{"formula": "Br3InKLi", "sg": "P2_1/m", "xc": "r²SCAN+rVV10 shifted to the HSE06 gap", "lowest photon energy with direct absorption coefficient α_dir ≥ 1 μm⁻¹ [eV]": 3.99, "calculated optical absorption onset relative to Eg [eV]": 0.22, "lowest photon energy with direct absorption coefficient α_dir ≥ 10 μm⁻¹ [eV]": 4.12, "direct optical absorption coefficient α at λ = 589 nm [per μm]": 0.00, "η_max of an ideal 0.5 μm thick solar cell (direct transitions only) [%]": 0.1}
{"formula": "GaNi2Sc2", "sg": "Immm", "xc": "r2SCAN", "resistivity × MFP, worst axis [×10⁻¹⁶ Ω m²]": 35.8}
{"formula": "Rb4CoO4", "sg": "P-1", "xc": "r²SCAN+U", "hole eff. mass (12° from [1−10]) [m0]": 20, "hole eff. mass (21° from [111]) [m0]": 46}
{"formula": "C11H15BF2", "sg": "P-1", "xc": "r²SCAN+rVV10", "E(VB) − E(VB−1) [eV]": 0.29}
{"formula": "La2Pt3Si4Zr", "sg": "P-4m2", "xc": "r2SCAN", "ε″ (interband, 3 eV)": 11, "ε″ (interband, 5 eV)": 8.6}
{"formula": "Y2TiPt3Si4", "sg": "P-4m2", "xc": "r2SCAN", "remark": "metallic, and in good metals electrons carry most of the heat", "Pugh's ratio B/G": 2.67, "longitudinal sound velocity [km/s]": 5.12, "transverse sound velocity [km/s]": 2.56, "vm [km/s]": 2.87, "Debye temperature θD [K]": 330, "glass limit of κ_lat [W/m·K]": 0.85}
{"formula": "Ba3HfO15Ta4", "sg": "Pc", "xc": "r2SCAN", "Pugh's ratio B/G": 1.90, "longitudinal sound velocity [km/s]": 5.90, "transverse sound velocity [km/s]": 3.28, "vm [km/s]": 3.65, "Debye temperature θD [K]": 451, "glass limit of κ_lat [W/m·K]": 1.2}
{"formula": "Ga4Se7Sn", "sg": "Pc", "xc": "r²SCAN + spin-orbit coupling", "r2SCAN band gap with spin-orbit coupling [eV]": 2.14, "experiment": "band gap 2.55 eV (monoclinic, single crystal)"}